First-principles data

Within BEEF-vdW, La2CoGe2 [C2/m] is found to have an electronic DOS in a window of about ±0.4 eV centered on the Fermi energy of 0.845 states/eV per atom.
Within rMS-RPBEl, a neutral vacancy on the gallium sublattice (next to 6 Hf and 8 Pd) in HfPd3Ga2 [P-3m1] (simulation box of 36 atoms) is found to have an electronic DOS in a window of about ±0.4 eV centered on the Fermi energy of 0.436 states/eV per atom.
A bismuth-on-antimony substitution in Zr5GeSb3 [P63/mcm] (substitution level 1/12) was studied in DFT-LDA, where its electronic DOS in a window of about ±0.4 eV centered on the Fermi energy equals 0.494 states/eV per atom.
Within AM05, Ti2In5 [P4/mbm] is found to have an electronic DOS in a window of about ±0.4 eV centered on the Fermi energy of 0.691 states/eV per atom.
A neutral vacancy on the zinc sublattice in SrMg8Zn4 [C2/m] (simulation box of 26 atoms) was studied in mBEEF, where its electronic DOS in a window of about ±0.4 eV centered on the Fermi energy equals 0.397 states/eV per atom.
A nitrogen-on-carbon substitution (site 7 of 8) in TaSi7C8 [R3m] (12.5% N substitution) was studied in GGA-PBEsol, where its electronic DOS in a window of about ±0.4 eV centered on the Fermi energy equals 0.119 states/eV per atom.
A neutral vacancy on the indium sublattice in GdPdIn [P31m] (simulation box of 27 atoms) was studied in r2SCAN meta-GGA, where its electronic DOS in a window of about ±0.4 eV centered on the Fermi energy equals 0.597 states/eV per atom, its near-EF spin polarization equals 1.33 %, its total spin magnetic moment of the cell equals 66.92 μ_B and its highest spin moment of any atom equals 7.221 μ_B.
Pt6SnPb [P4/mmm] was studied in r2SCAN meta-GGA, where its electronic DOS in a window of about ±0.4 eV centered on the Fermi energy equals 0.322 states/eV per atom and its energy relative to the composition-weighted average of Pt3Sn and Pt3Pb in their Pm-3m forms equals 1.207 meV per atom.